Simulation summary

According to LAK on r2SCAN geometries, an O atom (bonded to 1 In and 2 Ga at 1.83 to 2.13 Å) in InGaZnO4 quenched into the amorphous state at 3 K ps⁻¹ (defect-free, quenched sample 1) (remark: such values missed their lab check; a learned potential made the glass) has a ¹⁷O quadrupolar coupling constant C_Q of 5.70 MHz.